Computed values

Calculations on a Ba2 Ge1 O6 Pd1(210) slab in Fm-3m with r2SCAN+rVV10 yield a surface energy of 1.20 J/m2. Calculations on a Hf1 O4 Pb1(110) slab in P2/c with r2SCAN meta-GGA yield a surface energy of 1.21 J/m2. With r2SCAN meta-GGA, we obtain for BeGeO3 in P63cm a theoretical band gap of 3.99 eV. With r2SCAN meta-GGA, we obtain for LuYO2 in R-3m a theoretical band gap of 0.00 eV. Calculations on RuPd7Si4 in P-43m with r2SCAN meta-GGA yield a shear modulus of 60 GPa and a Young's modulus of 162 GPa. With r2SCAN meta-GGA, we obtain for a Ca1 P1 Rh2 Zn1(111) slab in P4/nmm a work function of 3.92 eV. With r2SCAN+rVV10, against HSE06's band edges, we obtain for a phosphorus substitutional on sulfur (P(S)) in Be1 Cd1 S2 in P41212 a defect's deepest level, from the nearer band edge of 1.30 eV, a defect's donor level, below the conduction-band bottom of 2.43 eV, a defect's acceptor level, above the valence-band top of 1.30 eV, a defect's classical barrier to capture of 1.46 eV and a peak energy of the acceptor's emission of 1.74 eV. With r2SCAN+rVV10, we obtain for As5 Au2 Cs1 Ge2 La8 Te2 in R-3m a shear modulus of 35 GPa and a Young's modulus of 88 GPa.